Simulation summary

C (Fd-3m), Be on C's site next to O on C's site, charge -2, Cs symmetry
functional: PBEsol at r²SCAN's lattice
mean distance from O to 2 C neighbours (for the defect's O): 1.433 Å
bond length Be-O (at the defect): 1.589 Å